According to MACE-MPA-0 (machine-learned potential), Cd2Si3GeO10 (P-1) has a volume per atom of 10.8 Å³/atom.